DFT results

3C-silicon carbide (space group F-43m), Fe at the C position (Fe_C), off-site Fe (Fe_i-vacancy-like), q = +1, spin moment 1 μB per defect, n_def = 1×10²⁰ cm⁻³, carrier scattering not included; r2SCAN + T-matrix and Boltzmann transport (remark: this method missed its lab check on dopants that give free carriers; leaves out scattering by the defect's spin or reorientation; may not be converged in the phonon mesh); lattice thermal conductivity at room temperature with defect scattering from the mass difference only: 276 W/(m K)
hydroxylated α-Al2O3(0001) surface with 15.3 bridging OH groups per nm², band of the bend of OH bonded to two Al and Hf (mixed with the bend of OH bonded to two Al; the 2nd highest in wavenumber of 3 such; 2 modes per cell) at the reacting site after the step O-H* + Hf(OMe)4 → O-Hf(OMe)3* + MeOH, in-plane cell area of 1.4 nm²; r2SCAN+rVV10 (remark: the product may have lower forms); relative contribution of the named vibration to the band: 52 %